## amorphous In2O3 (a-In2O3), O atom (bonded to 3 In; 3.97 Å from the defect) at interstitial H (charge -1; as a hydroxyl; nearest metals In at 2.6 Å, In at 2.7 Å, In at 2.8 Å, In at 2.8 Å and In at 2.9 Å)
r²SCAN results
remark: such values missed their lab check; a learned potential made the glass; metals trap two of the electrons, and in HSE06 such forms are almost never as stable as charge +1; includes a lasting rearrangement of the glass
oxygen-17 quadrupolar coupling C_Q: 4.48 MHz
EFG asymmetry parameter η: 0.75

## zircon-type hafnium orthosilicate, Si–Ti complex (Si_Hf–Ti_Hf), charge -1, spin 1/2, about Cs symmetry, nucleus: Ti with 7 O at 1.97 to 2.21 Å, part of the defect and with the most spin
r2SCAN on HSE06 geometries results
remark: transition-metal guests' couplings missed their lab check; the orbital term is left out, and may be large; in a test radical the isotropic part was over 25% off the all-electron value
dipolar hyperfine constant T for ⁴⁷Ti (A∥ = a_iso + 2T): 15.6 MHz

## isolated slab of 6 cation layers cleaved from bulk rutile TiO2 (P42/mnm) along the (110) plane, 2×1 cell, bare, 1 Zn_Ti + 1 V_O per 38 Å² cell, dopants in the second cation layer
r2SCAN on r2SCAN+rVV10 geometries results
remark: the same calculation in r2SCAN+rVV10 missed its lab check
dopant segregation energy referenced to the mid-film site, negative when segregation is favored: 0.278 eV per Zn

## antipolar Pbca Hf0.5Zr0.5O2 (100) slab in vacuum (6 cation layers), indices based on a 10.0 × 5.2 × 5.1 Å unit cell, layered Hf/Zr ordering, 2 adsorbed H2O per face, 27 Å² surface cell
r2SCAN+rVV10 results
remark: this method missed its lab check; the bare film is only metastable
mean H2O uptake energy per molecule, relative to the adsorbate-free film (negative if downhill): -1.924 eV

## clean AlN(10-10), ordered monolayer of the sulfonic acid C18H38O3S (R-SO3H → RSO3* + H*, R = octadecyl, H* on a surface anion), 2.59 molecules/nm², 2 per cell
rev-vdW-DF2 results
number of gauche defects in the tails: 0 per cell
average number of bonds between adsorbate and surface, Nb: 2 per molecule
mean O_ads–Al_surf bond length: 1.88 Å

## Re (space group P63/mmc), Sn on Re's site
PBEsol on r2SCAN geometries results
remark: not checked against measurements
heat of solution of Sn from bulk tin: 1.31 eV

## Zn4SeS3 (space group #215), I-for-S substitution, ordered alloy
DD-RSH-CAM results
remark: this method missed its lab check
most positive stable charge: 1 e
lowest stable defect charge state: 0.00 e

## bimolecular gas-phase insertion step SiF2 + Pt(CH3)2(CO)2 → Pt(SiF2CH3)(CH3)(CO)2
CCSD(T)//ωB97X-D3(BJ) results
remark: the same calculation in ωB97M-V missed its lab check on transition metals' reaction enthalpies
ΔrH(298 K): -236.2 kJ/mol

## amorphous Ga-Zn oxide (Ga:Zn = 1:5), Zn atom (bonded to 4 O; 3.41 Å from the defect) at an O vacancy (charge 0; the missing O was bonded to 1 Ga and 3 Zn; nearest metals Zn at 1.4 Å, Zn at 1.8 Å, Zn at 1.9 Å, Ga at 3.0 Å and Zn at 3.4 Å)
r²SCAN results
remark: such values missed their lab check; a learned potential made the glass; includes a lasting rearrangement of the glass
⁶⁷Zn NQCC (C_Q): 31.1 MHz
EFG asymmetry parameter η: 0.49

## galena (lead(II) sulfide), F interstitial
DD-RSH-CAM + a hydrogenic model with r2SCAN's band mass results
remark: a lower state may be missing; spin-orbit coupling matters here, and is left out; this method missed its lab check
acceptor level (−/0) above Ev: 0.00 eV
acceptor level (−/0) below Ec: 0.59 eV

## SiF4 adsorption complex on clean Ta(110), intact molecule, surface coverage 0.81 nm^-2
vdW-DF2 results
remark: at best metastable, as a reacted form is lower in r2SCAN+rVV10
shortest bond length between an F atom of the adsorbate and an Ta atom of the surface: 2.19 Å

## Ga on As's site near the interface of Al2O3 on As-terminated GaAs(001), 6.5 Å into the GaAs from interface 2, the lower As-terminated (001) face of GaAs against Al2O3, at a site bonded to 4 Ga
r²SCAN results
remark: one site in one model; the same calculation in HSE06 missed its lab check
(-1/-2) charge transition level above the VBM of GaAs: 0.58 eV

## W monomer on Al(111) with a quarter of the first-layer atoms replaced by Ti
GGA-PBEsol results
remark: not checked against measurements; a lower route may have been missed; the added element's arrangement is assumed
activation energy for adatom hopping along the easiest direction: 1.040 eV

## amorphous Ga-Zn oxide (Ga:Zn = 1:2), O atom (neighbours Zn at 1.91 Å (which has 4 O), Zn at 1.96 Å (3 O), Zn at 2.00 Å (4 O), Zn at 2.14 Å (4 O); 2.91 Å from the defect) at an O vacancy (charge +2; the missing O was bonded to 3 Zn; nearest metals Zn at 1.8 Å, Zn at 1.9 Å, Ga at 3.0 Å, Ga at 3.1 Å and Ga at 3.2 Å)
r²SCAN results
remark: such values missed their lab check; a learned potential made the glass; includes a lasting rearrangement of the glass
oxygen-17 quadrupolar coupling C_Q: -3.44 MHz
EFG asymmetry parameter η: 0.71

## NH3-promoted Si–N hydrolysis of the silicon nitride model cluster Si(NHSiH3)(NH2)2-NH2 in water, 3 additional explicit water molecules, 1 M etchant, associative mechanism
ωB97M-V/SMD//B3LYP-D4 results
remark: this method missed its lab check; the change with temperature is unreliable; ωB97M-V's Si-N barriers are far below those from measured etch rates
effective activation Gibbs energy at 80 °C (maximum rise above the lowest preceding minimum, reactants included): 81.8 kJ/mol
lg(k/s⁻¹) per bond from Eyring theory at 80 °C and c(etchant) = 1 mol/L: 0.8

## Al(CH3)2Cl* → Al(CH3)2* + Cl* on Ta-precovered, Al-terminated Al3Ta(110) (17.9 Ta/nm²), slab cell with a surface area of 1.4 nm²
optB88-vdW//rev-vdW-DF2 results
remark: the same calculation in rev-vdW-DF2 missed its lab check on clean surfaces' barriers; a bond is so stretched that an adsorbate may be little more than its pieces; an adsorbed state may be short-lived; it may split as it lands; no saddle was found on the path
Ea along the proposed path (from the adsorbed reactant): 0.25 eV